DFT-r2SCAN gives an O atom (bonded to 2 Ga and 1 Zn; 3.11 Å from the defect) at an O vacancy holding one H (charge +1; as H on metal; the missing O was bonded to 2 In, 1 Ga and 1 Zn; nearest metals Ga at 1.8 Å, Zn at 2.0 Å, In at 2.5 Å, In at 3.1 Å and In at 3.7 Å) in low-density non-crystalline InGaZnO₄ (mass density 5.24 g/cm³) (remark: such values missed their lab check; a learned potential made the glass) a C_Q(¹⁷O) of 4.69 MHz and an EFG asymmetry parameter η of 0.63.